Calculated properties

r2SCAN run on Re4Tc [R-3m, no. 166] finished: energy of formation = 0.0 eV/atom
HSE06 run on Li5NCl2 [I-4m2, no. 119] finished: calculated least direct gap = 3.87 eV
r2SCAN+rVV10 run on S3Br [P-1, no. 2] finished: net moment = 0.0 μB/atom
r2SCAN run on AgPbBr3 [R3c] finished: electronic permittivity = 4.86
r2SCAN run on AgAlTe2 [Pmc2_1, no. 26] finished: density = 5.27 g/cm³, energy above competing phases = 17 meV/atom, cohesive energy = 3.17 eV/atom
r2SCAN run on ScMgGe [Pnma] finished: net moment = 0.1 μB/atom
r2SCAN run on Y4NiCu3Si4 [P63/mmc] finished: share of sunlight that a flat surface absorbs = 43 %, plasmonic quality −ε1/ε2 at 633 nm = 0.59, reflectance at 633 nm = 57 %, contrast of the reflectance between polarisations at 633 nm = 23 points, ratio of the second-greatest to the greatest of the three principal plasma energies = 1
r2SCAN run on MoRe2B4C [P3m1, no. 156] finished: density = 11.56 g/cm³, energy above competing phases = 60 meV/atom, cohesive energy = 6.97 eV/atom, states at Fermi level = 0.23 per eV per atom
PBEsol run on Ca2Zn2I [P63/mmc] finished: phonon-limited resistivity at 300 K = 30 μΩ cm
PBEsol run on YRuP [P4/nmm, no. 129] finished: volume = 18 Å³/atom
r2SCAN run on K4ZnO3 [C2/m] finished: energy of formation = -1.3 eV/atom
G0W0 from r2SCAN (with r2SCAN's spin-orbit coupling added) run on thortveitite-type Ca2As2O7 finished: calculated least direct gap by G0W0 with spin-orbit coupling = 6.99 eV, calculated excess of the least direct gap over the band gap by G0W0 with spin-orbit coupling = 0.00 eV
r2SCAN run on Th2Pd [I4/mcm, no. 140] finished: phonon-limited resistivity at 300 K along the best direction in r2SCAN = 49.16 μΩ cm
PBEsol run on D03 Fe3Ge finished: phonon-limited resistivity at 300 K along the best direction = 11.14 μΩ cm, mean spin polarisation of a current that phonons alone scatter = 60 %, size of the mean spin polarisation of a current that phonons alone scatter = 60 %, largest spin polarisation along any direction of a current that phonons alone scatter = 60 %
r2SCAN run on Na3ZrN2 [P-3m1, no. 164] finished: energy of formation = -0.7 eV/atom
r2SCAN+rVV10 run on Nb2B2O7(C2O4) [Cm] finished: volume = 17 Å³/atom
r2SCAN run on Mg2P2Se6 [R-3, no. 148] finished: calculated Kane energy of the transition across the least direct gap = 0.00 eV
r2SCAN run on CaAl2Si2-type BaMg2As2 finished: net moment = 0.0 μB/atom
r2SCAN+rVV10 run on matlockite (PbClF) [P4/nmm] finished: density = 7.24 g/cm³, energy above competing phases = -47 meV/atom, cohesive energy = 3.86 eV/atom; vs experimental value: density = 7.05 g/cm³ (tetragonal, 298 K)
r2SCAN+rVV10 run on Ti3PdPt2Ge3 [P3m1, no. 156] finished: volume = 17 Å³/atom
r2SCAN+rVV10 run on SrZnAs2 [P2_1/m, no. 11] finished: calculated band gap = 0.0 eV
r2SCAN+rVV10 run on Sc2PbC MAX phase finished: width of the hyperbolic range of photon energy = 0.46 eV, chroma C* = 12, lightness L* = 78, redness a* = -4, yellowness b* = 12, least plasma energy over polarisations = 1.58 eV
r2SCAN run on BaIr2P2 [I4/mmm, no. 139] finished: resistivity at 300 K of a square wire 8 nm wide in r2SCAN = 52.0 μΩ cm
r2SCAN+rVV10 run on LaI5 [P2_1/m, no. 11] finished: volume = 41 Å³/atom